- (100) monoclinic Ca2Rh2Zn surface [C2/c], 14.1 Å film: r²SCAN calculated energy band gap 0.00 eV
- cubic Cu3BiS4 [P-43m]: PET-OMat-S (machine-learned potential) mean atomic volume 20.6 Å^3/atom